* the reaction TiCpCl3* → Ti(cyclo[CCHCHCHCH])Cl3* + H* on Al-terminated γ-TiAl(110) precovered with 3.7 CH3CH(CH2)CH3 per nm², 1.37 nm² cell: RPBE//rev-vdW-DF2 (remark: the surface itself rearranges; may include the slab's own magnetism; the layer rearranges into a higher form than its reference, and a lower one may exist; may include a further rebuilding of the surface) transition-state energy referenced to the vapor-phase reactant 4.19 eV
* gas-phase ligand exchange between InH₂F and SiH₄ to form InH₃ and SiH₃F: ωB97X-D3(BJ) activation entropy at 298 K and 1 bar relative to the separated reactants on the singlet surface -135.5 J/(mol K), ΔZPE‡ (singlet, relative to separated reactants) 7.7 kJ mol⁻¹
* In-Zn-O in the amorphous phase (In:Zn at. ratio 5:1), O atom (neighbours In at 2.07 Å (which has 6 O), In at 2.07 Å (6 O), In at 2.15 Å (6 O)), defect-free, quenched sample 2, 1 eV broadening, energy scale calibrated to ZnO's measured peak: LAK with a full core hole on r²SCAN geometries (remark: such values missed their lab check; a learned potential made the glass) rising-edge energy at 0.25 Mb in the O K-edge absorption spectrum 531.42 eV, intensity-weighted mean energy of the O K-edge absorption (528–548 eV) 537.98 eV, location of the 1st of 4 maxima in the O K-edge absorption cross-section 533.7 eV, E_peak (O K-edge XAS, 2nd of 4 peaks) 537.7 eV, O K-edge photoabsorption peak location (no. 3 of 4) 540.2 eV, oxygen K-edge absorption peak energy (4th of 4 peaks) 543.3 eV
* B-for-C substitution at a C dangling bond with three Si back-bonds near the Al₂O₃/4H-SiC(0001) interface, 1.1 Å into the 4H-SiC from interface 2, the C face, (000-1), of 4H-SiC against Al2O3: HSE06 (remark: one site in one model; not checked against measurements) passivation reaction energy (negative if exothermic) exchanging atoms with α-rhombohedral B and graphite (Fermi level at mid-gap of 4H-SiC) 1.33 eV
* otherwise H-covered Ge(001)-2×1, with one Ga atom as the first atom's partner in its dimer, reaction Cl* + H* → HCl(g) (recombinative desorption) at neighbouring atoms of two dimers in one row (Ge-Cl and Ge-H), no H on Ga, 2.56 nm² cell: HSE06-D3(BJ)//r²SCAN+rVV10 (remark: not checked against measurements) ΔE_rxn (separated products) 2.17 eV
* CH₃CH₂OH(a) → CH₂CH₂OH(a) + H(a) on Rh(111) precovered with 1.3 hexafluoroacetylacetonato ligands/nm², 1.57 nm² cell, hfac: hexafluoroacetylacetonate: rev-vdW-DF2 (remark: this method missed its lab check on clean surfaces' barriers; any barrier to entering the layer is left out) transition-state energy referenced to the vapor-phase reactant -0.55 eV
* hydrogen interstitial defect in amorphous In-Ga-Zn oxide of metal composition In:Ga:Zn = 1:3:2, 168-atom sample no. 2, Fermi level at the conduction band minimum, against ½H2: HISS (remark: a learned potential made the glass; not checked against measurements; includes a lasting rearrangement of the glass) most-stable-site formation energy (charge -1, OH plus two adjacent trapped electrons) -0.04 eV
* Al₂O₃/Si(001) interface with a nearby oxygen vacancy, 6.7 Å into the amorphous Al2O3 from interface 1, the upper (001) face of Si against Al2O3, total charge +1, reaction: H in the O vacancy → the vacancy + H on a nearby anion: HISS + transition-state theory with a kT/h prefactor (remark: one path at one site in one model; not checked against measurements) log10 of the forward rate constant (s⁻¹) from the ZPE-corrected barrier at 125 °C -18.5, log10 of the forward rate constant (s⁻¹) from the ZPE-corrected barrier at 400 °C -5.4, log10(k_reverse [s⁻¹]) at 125 °C, incl. ZPE 9.4, log10(k_reverse [s⁻¹]) at 400 °C, incl. ZPE 11.1